Simulation summary

Q: What does r²SCAN give for the (001) surface of AuAsTe in C2/m (19.7 Å film)?
A: The WF is 4.52 eV.